Calculated properties

Task: estimate the r2SCAN result for Th2N2Se [P-3m1].
Answer: lattice thermal conductivity in its best direction at 300 K by the Boltzmann equation in r2SCAN 19.06 W/(m K)

Q: What does r2SCAN give for the (001) facet of Ba4P2O [Cmce]?
A: The surface energy is 0.5 J/m².

Q: What does HSE06 give for Tb2PbTe [R-3m] (remark: 4f moments left out)?
A: The net magnetic moment is 0.0 μB per atom.

Q: What does r2SCAN+U give for Ni(BF4)F [C2/c]?
A: The net magnetic moment is 0.0 μB per atom.